First-principles data

At the a collision-limit estimate on CCSD(T)//PBE0-D3(BJ) level, the gas-phase reaction HfH(NMe2)3 → Hf(NMe2)3 + H (remark: not checked against measurements) shows an upper-bound log10 k(p→∞) at 200 °C, with k in s⁻¹ of -21.6, an upper-bound log10 k(p→∞) at 300 °C, with k in s⁻¹ of -14.9 and an upper-bound log10 k(p→∞) at 400 °C, with k in s⁻¹ of -10.2.
According to ωB97M-V//ωB97X-D3(BJ), dissociative electron attachment to gas-phase RuBr(CO)₃ producing RuBr(CO)₂⁻ and CO (remark: not checked against measurements; unsure, as CCSD(T) disagrees) has a 0 K thermochemical limit for the reaction of -1.34 eV.
According to optB88-vdW//rev-vdW-DF2, NH₃* + F* → NH₂* + HF* on the Mo/N-terminated β-Mo₂N(001) surface (remark: not checked against measurements; the program warned about an electronic state) has a ΔE_rxn (species adsorbed separately) of 1.24 eV.
At the PBEsol on rescaled r²SCAN geometries level, an unsupported nanowire of diameter 0.57 nm with its axis along [111], made of iridium (Fm3̄m) (longitudinal transport at 300 K, 12 atoms per period) (remark: not checked against measurements; functionals differ widely on its moments; very sensitive to the Fermi level) shows a ballistic conductance Gb with EF shifted by -0.2 eV of 2.45 G₀, a ballistic conductance Gb with EF shifted by -0.1 eV of 2.21 G₀, a ballistic conductance Gb with EF shifted by +0.1 eV of 3.53 G₀ and a ballistic conductance Gb with EF shifted by +0.2 eV of 4.29 G₀.